Simulation summary

Within HSE, CoMoTa (space group I4mm, tetragonal) (remark: doubtful; without LO-TO splitting) is found to have a highest zone-center phonon of 260 cm-1.

Within MACE-MPA-0 (machine-learned potential), NbV8 (space group I4/mmm, tetragonal) (remark: without LO-TO splitting) is found to have a highest zone-center phonon of 236 cm-1.